Computed values

| formula | space group | case | theory | remark | result |
|---|---|---|---|---|---|
| Ba₂MoN₃ | Cmce | - | r2SCAN | - | volume per atom 19.7 Å³/atom |
| Mg7Zn16GeS24 | Pm | no spin | r2SCANh | - | calculated band gap 2.59 eV |
| HgCdS₂ | P3m1 | - | r2SCAN+rVV10 | - | volume per atom 25.3 Å³/atom |
| HfZrMo₄ | F-43m | (311) surface plane | r2SCAN | on the first side of (311), next to Hf, Mo and Zr | adsorption energy ΔE_ads of H₂ dissociated into neighboring fragments, calculated with r2SCAN -1.82 eV |
| Nb₁₈Ga₁₁Sn | C2 | - | r2SCAN | - | volume per atom 17.0 Å³/atom |
| Ag₂GeTe₂Se | Cmc2₁ | - | HSE06 | - | calculated min. direct gap 0.71 eV; calculated band gap including spin-orbit coupling 0.53 eV |
| Ag11ZnV12F72 | C2/m | - | r2SCAN | - | crystal density 3.75 g/cm3; formation energy ΔE_cp relative to the most competing phases 15 meV/atom; E_coh per atom 4.16 eV/atom; density of states at the Fermi level 0.21 per eV per atom |
| α-Zn2V2O7 | C2/c | - | evGW0 | - | calculated band gap 5.12 eV |
| chalcopyrite CuInTe₂ | - | (110) surface plane, slab: large | r2SCAN | - | adsorption energy of OOH calculated with the r²SCAN functional 3.94 eV |
| Sr2AgGe3 | Fmmm | (111) surface | r2SCAN | - | WF 3.17 eV |
| Zr5Sn3 | P63/mcm | - | r2SCAN | - | G 59 GPa; Young's modulus 151 GPa |
| RbTlSe₃ | P2₁/c | - | r2SCANh | - | calculated band gap 1.74 eV |